compound & symmetry & system & functional & work function φ [eV] \\
\hline
Ba2N(10-11) surface & R-3m & t_film = 16.8 Å & PW91 & 2.1 \\